Calculated properties

crystal & case & method & remark & relative stability of the Zn_Cu–V_Cu pair (energy above the most stable Zn state there) [eV] & relative energy of the Zn interstitial or interstitialcy, referenced to the most stable Zn state there [eV] \\
\hline
Zn diffusion along the Cu(111)/Al-terminated α-Al$_{2}$O$_{3}$(0001) coincidence interface & lattices matched 13:4 by surface cells, in-plane rotation 13.9°, Al$_{2}$O$_{3}$ lattice strained to fit by -4.2% and -4.2% & GGA-PBEsol & the same calculation in r2SCAN missed its lab check; an idealized interface; metastable, as the host can rebuild around the defect; the cell's two interfaces act on each other across the thin layer & 0.12 & 0.67 \\